{"formula": "one tantalum atom on an unsupported, defect-free monolayer of 1H-WSe₂", "xc": "r2SCAN+rVV10", "remark": "not checked against measurements; a trap on the path costs more to leave; the highest hop lies on one face, not in the crossing; assumes that the spin changes freely", "penetration barrier through the sheet from the landing site [eV]": 0.41}
{"formula": "isolated Ni atom on free-standing monolayer h-BN with a four-atom hole (one N and its 3 neighbours) passivated by one H on each of its 6 rim atoms", "xc": "r2SCAN+rVV10", "remark": "not checked against measurements; a trap on the path costs more to leave", "penetration barrier through the sheet from the landing site [eV]": 0.76}
{"formula": "Nb adatom on a free-standing 1T-PtS₂ monolayer containing a single top-layer S vacancy", "xc": "HSE06+rVV10 on r2SCAN+rVV10 geometries", "remark": "not checked against measurements; a trap on the path costs more to leave; from below, a trap on the path costs more to leave; assumes that the spin changes freely", "energy barrier for penetration through the sheet from above, measured from the landing site [eV]": 1.34, "ΔE‡ for upward passage through the sheet, relative to the landing site on the lower face [eV]": 0.29}
{"formula": "W adatom on a free-standing 1T-SnS₂ monolayer containing a single top-layer S vacancy", "xc": "HSE06+rVV10 on r2SCAN+rVV10 geometries", "remark": "not checked against measurements; may not be converged; a trap on the path costs more to leave; from below, a trap on the path costs more to leave", "energy barrier for penetration through the sheet from above, measured from the landing site [eV]": 0.84, "ΔE‡ for upward passage through the sheet, relative to the landing site on the lower face [eV]": 0.02}
{"formula": "one Co atom on free-standing graphene with a divacancy rebuilt as three pentagons and three heptagons", "xc": "r2SCAN+rVV10", "remark": "not checked against measurements", "penetration barrier through the sheet from the landing site [eV]": 1.94}
{"formula": "atomic sulfur (one atom) on a pristine freestanding monolayer h-BN nanosheet", "xc": "r2SCAN+rVV10", "remark": "r2SCAN+rVV10 missed the one such barrier measured; bonds of the sheet break open; the atom probably desorbs more easily than it passes", "penetration barrier through the sheet from the landing site [eV]": 6.61}
{"formula": "isolated Rh atom on free-standing monolayer 1H-MoS₂ with one ring bounded by three vacant S columns", "xc": "rev-vdW-DF2 on r2SCAN+rVV10 geometries", "remark": "not checked against measurements; assumes that the spin changes freely; leaving the opening costs more", "penetration barrier through the sheet from the landing site [eV]": 0.91}
{"formula": "single Cu atom on freestanding h-BN monolayer with a 21.8° tilt grain boundary of pentagon-heptagon (5-7) pairs containing B-B bonds", "xc": "HSE06+rVV10 on r2SCAN+rVV10 geometries", "remark": "not checked against measurements", "energy barrier for penetration through the sheet from above, measured from the landing site [eV]": 3.69, "ΔE‡ for upward passage through the sheet, relative to the landing site on the lower face [eV]": 3.35}
{"formula": "one Mo atom on free-standing pristine monolayer 1H-MoS2, at 6% biaxial tension", "xc": "HSE06+rVV10 on r2SCAN+rVV10 geometries", "remark": "not checked against measurements; may not be converged; a trap on the path costs more to leave; assumes that the spin changes freely", "penetration barrier through the sheet from the landing site [eV]": 0.22}
{"formula": "single Bi atom on free-standing ML 1H-MoTe₂ with one empty Te column", "xc": "rev-vdW-DF2 on r2SCAN+rVV10 geometries", "remark": "not checked against measurements; leaving the opening costs more", "penetration barrier through the sheet from the landing site [eV]": 0.78}
{"formula": "one Y atom on free-standing pristine monolayer InSe", "xc": "RPBE on r2SCAN+rVV10 geometries", "remark": "not checked against measurements; a trap on the path costs more to leave", "penetration barrier through the sheet from the landing site [eV]": 1.82}
{"formula": "Co adatom on a free-standing GaS monolayer containing a single top-layer S vacancy", "xc": "RPBE on r2SCAN+rVV10 geometries", "remark": "not checked against measurements; a trap on the path costs more to leave; from below, a trap on the path costs more to leave; leaving the opening costs more", "energy barrier for penetration through the sheet from above, measured from the landing site [eV]": 1.28, "ΔE‡ for upward passage through the sheet, relative to the landing site on the lower face [eV]": 0.43}
{"formula": "single Cu atom on unsupported 1H-phase WS₂ monolayer with a W vacancy and three of the S atoms bonded to it also missing, cut from the upper face", "xc": "r2SCAN+rVV10", "remark": "not checked against measurements; leaving the opening costs more", "energy barrier for penetration through the sheet from above, measured from the landing site [eV]": 0.07, "ΔE‡ for upward passage through the sheet, relative to the landing site on the lower face [eV]": 0.00}
{"formula": "one Mg atom on free-standing monolayer GaS with one S vacancy in the upper face", "xc": "rev-vdW-DF2 on r2SCAN+rVV10 geometries", "remark": "not checked against measurements; a trap on the path costs more to leave; from below, a trap on the path costs more to leave", "energy barrier for penetration through the sheet from above, measured from the landing site [eV]": 1.28, "ΔE‡ for upward passage through the sheet, relative to the landing site on the lower face [eV]": 1.03}
{"formula": "Cu adatom on a free-standing 1T-HfSe₂ monolayer containing a single top-layer Se vacancy", "xc": "RPBE on r2SCAN+rVV10 geometries", "remark": "not checked against measurements", "energy barrier for penetration through the sheet from above, measured from the landing site [eV]": 1.26, "ΔE‡ for upward passage through the sheet, relative to the landing site on the lower face [eV]": 0.55}
{"formula": "single Pb atom on unsupported 1H-phase WS₂ monolayer with a W vacancy and three of the S atoms bonded to it also missing, cut from the upper face", "xc": "HSE06+rVV10 on r2SCAN+rVV10 geometries", "remark": "not checked against measurements; leaving the opening costs more", "energy barrier for penetration through the sheet from above, measured from the landing site [eV]": 1.56, "ΔE‡ for upward passage through the sheet, relative to the landing site on the lower face [eV]": 1.72}
{"formula": "single W atom on free-standing monolayer 1H-MoS₂ with a V_MoS6 vacancy complex (one Mo and its six S neighbours missing)", "xc": "r2SCAN+rVV10", "remark": "not checked against measurements; the empty opening is metastable; a trap on the path costs more to leave; assumes that the spin changes freely; leaving the opening costs more", "penetration barrier through the sheet from the landing site [eV]": 0.44}
{"formula": "single Rh atom on suspended h-BN monolayer with a tetravacancy centred on one N whose 6 edge atoms are substituted by O", "xc": "RPBE on r2SCAN+rVV10 geometries", "remark": "not checked against measurements", "penetration barrier through the sheet from the landing site [eV]": 0.64}
{"formula": "single Bi atom on free-standing ML 1H-TaS₂ with one empty S column", "xc": "rev-vdW-DF2", "remark": "not checked against measurements", "penetration barrier through the sheet from the landing site [eV]": 2.07}
{"formula": "single Li atom on free-standing ML 1H-MoSe₂ with one empty Se column", "xc": "r2SCAN+rVV10", "remark": "not checked against measurements", "penetration barrier through the sheet from the landing site [eV]": 3.75}
{"formula": "one Li atom on a suspended graphene membrane with a four-atom pore made by removing one C and the three atoms bonded to it", "xc": "r2SCAN+rVV10", "remark": "not checked against measurements; leaving the opening costs more", "penetration barrier through the sheet from the landing site [eV]": 0.09}
{"formula": "one Au atom on free-standing pristine monolayer h-BN, at 4% biaxial tension", "xc": "HSE06+rVV10 on r2SCAN+rVV10 geometries", "remark": "not checked against measurements", "penetration barrier through the sheet from the landing site [eV]": 7.18}
{"formula": "isolated Ni atom on suspended defect-free single-layer 2H-WSe₂, strained 2% biaxially in tension", "xc": "HSE06+rVV10 on r2SCAN+rVV10 geometries", "remark": "not checked against measurements", "penetration barrier through the sheet from the landing site [eV]": 1.07}
{"formula": "single Hf adatom on suspended graphene with a tetravacancy made by removing one C atom and its three neighbours, each of its 6 edge atoms terminated by one H", "xc": "HSE06+rVV10 on r2SCAN+rVV10 geometries", "remark": "not checked against measurements; assumes that the spin changes freely; leaving the opening costs more", "penetration barrier through the sheet from the landing site [eV]": 0.15}